formula  system  theory  remark  Ni 2p3/2 binding energy shift relative to the substrate peak [eV]
pristine NiSi(010) in the Pnma setting with b as the smallest lattice parameter  surface Ni atom (bonded to 4 Si, and to S of the adsorbate; 0.2 Å above the adsorbate-free surface's top heavy atom) beside intact adsorbed MeSH, at a coverage of 0.89/nm²  RPBE ΔSCF on r2SCAN+rVV10 geometries  its lab check passed, but had no case like this; the thin slab distorts; the surface is metastable, as it has a lower form; at best metastable, as a reacted form is lower  -0.64